Simulation summary

Compound	Space group	System	Functional	Remark	Result
zincblende zinc monoselenide	-	substitutional N impurity at the Se site, charge state -1, free-carrier scattering neglected, defect concentration 1 × 10²⁰ cm⁻³	HSE06 (partly with r2SCAN force constants) + T-matrix and Boltzmann transport	the same calculation in r2SCAN missed its lab check on dopants that give free carriers; the defect's scattering is probably a little low	κ_L (300 K, boundary MFP 20 nm) 3.42 W/mK; κ_L (300 K, boundary MFP 100 nm) 6.54 W/mK; κ_L (300 K, boundary MFP 1000 nm) 10.9 W/mK
polar Pca2₁ phase of Hf0.5Zr0.5O2 with 6.25 cat.% Si and 6.25 cat.% Ce	-	zero stress, single Hf14Zr14Si2Ce2O64 SQS, homogeneous polarization switching via the tetragonal phase	r2SCAN+rVV10	not checked against measurements; the tetragonal structure is distorted; the reversed state isn't stable	energy barrier to the tetragonal phase 9.2 meV per formula unit
bismuth-doped TiO2 anatase with interstitial hydrogen (1 Bi in place of Ti and 1 H_int in 16 formula units)	-	cell relaxed to zero stress, most favorable configuration found, in space group Pm	DD-PBE0 on r2SCAN+rVV10 geometries	not checked against measurements	calculated band gap 2.5 eV
monoclinic hafnium(IV) oxide	#14	oxygen divacancy (V_O–V_O), 4-fold Hf-coordinated O site (mean distance 2.20 Å) and 3-fold Hf-coordinated O site (mean distance 2.08 Å), total magnetic moment 0 μB for q = +2 and 1 μB for q = +1, metastable configuration for q = +2	HISS	the pair isn't bound at some charges; such values missed their lab check	energy released on relaxing charge state +2 from the equilibrium geometry of charge state +1 to its own 0.88 eV; dimensionless Huang–Rhys coupling constant S for the defect relaxing in charge state +2 from its charge +1 geometry 29; effective harmonic phonon energy of the q = +2 potential energy curve in the +2/+1 configuration coordinate diagram 23 meV; energy released on relaxing charge state +1 from the equilibrium geometry of charge state +2 to its own 0.87 eV; dimensionless Huang–Rhys coupling constant S for the defect relaxing in charge state +1 from its charge +2 geometry 28; effective harmonic phonon energy of the q = +1 potential energy curve in the +2/+1 configuration coordinate diagram 24 meV
aqueous [VOF(OH)2(H2O)]⁻	-	distorted trigonal bipyramidal, doublet	ωB97M-V/SMD//B3LYP-D4 with no outer waters	-	IAO partial charge of V 1.45 e; IAO charge on the F ligand -0.68 e; oxo ligand charge (IAO) -0.74 e; IAO charge per coordinated OH group (avg.) -0.59 e; IAO fragment charge of coordinated H2O 0.15 e; most positive IAO partial charge among the hydrogen atoms 0.432 e
monoclinic HfO2(010) sandwiched between TiN(001) electrodes with an excess of 3.7 O atoms/nm²	-	O atom (bonded to 3 Hf at 2.01 to 2.16 Å; 2.7 Å from the defect's centre; 4.1 Å into the monoclinic HfO2(010) from the electrode's outer plane) at H on O's site (2.0 Å into the monoclinic HfO2(010) from the electrode's outer plane) in a stack	PBEsol ΔSCF on r2SCAN geometries	atoms' shifts narrowly missed their lab check; one small model of the interface; the oxide's binding energies are probably too high	O 1s core-electron binding energy (CEBE) from the Fermi level, with one-line calibration to experiment 530.80 eV
Rh atom dissolved interstitially in amorphous Si2N2O	-	most stable site in each amorphous cell, cell-averaged	PBEsol on r2SCAN geometries	not checked against measurements; a learned potential made the glass; the guest binds to a flaw of the glass in some cells; inside a band	(+2/+3) CTL above the VBM -0.83 eV
reaction Al(CH3)* → Al* + CH3* on Al-terminated Al3Ti(110) precovered with 5.7 Al(CH3) per nm²	-	in-plane cell area 1.4 nm²	r2SCAN+rVV10//rev-vdW-DF2	this method puts whole depositions too far uphill; the layer rearranges into a lower form than its reference; the layer has a lower arrangement that the search missed; the search may have missed a lower arrangement of the layer	reaction energy for separately adsorbed reactants and products -0.01 eV
indium zinc oxide (amorphous, 1 In per 2 Zn)	-	Zn atom (bonded to 5 O at 1.98 to 2.21 Å), pristine, quenched model 6	LAK on r2SCAN geometries	such values missed their lab check; a learned potential made the glass	electric quadrupole interaction constant C_Q(⁶⁷Zn) 12.7 MHz
gallium zinc oxide (amorphous, 1 Ga per 2 Zn)	-	O atom (bonded to 2 Ga and 1 Zn at 1.84 to 1.94 Å), pristine, quenched model 5	r2SCAN with semicore states	such values missed their lab check; a learned potential made the glass	C_Q(¹⁷O) 5.00 MHz
single Zn adatom supported on a MoSe2 monolayer sheet	-	-	transition-state theory on HSE06//r2SCAN+rVV10 with r2SCAN+rVV10's prefactor	the same calculation in r2SCAN+rVV10 missed its lab check on barriers; only a scale, as the barrier is under 3 kT	jump rate per path along the easiest diffusion direction at 25 °C 6.9e+11 s⁻¹; jump rate per path along the easiest diffusion direction at 100 °C 7.2e+11 s⁻¹; jump rate per path along the easiest diffusion direction at 250 °C 7.6e+11 s⁻¹; jump rate per path along the easiest diffusion direction at 400 °C 7.8e+11 s⁻¹
clean (010) face of orthorhombic NiSi (Pnma, shortest axis b)	-	surface Si atom (bonded to 6 Ni and Si, and to Ti of the adsorbate; 1.4 Å below the adsorbate-free surface's top heavy atom) beside reacted TiI4 (split into I2Ti (on Ni and Si), I (on Si) and I (on Ni)), 0.89 nm⁻² coverage	r2SCAN on r2SCAN+rVV10 geometries	the thin slab distorts; the surface is metastable, as it has a lower form; other products may be lower	ground-state QTAIM charge of Si 0.34 e; Si Bader charge (core-hole state, incl. hole charge) -0.45 e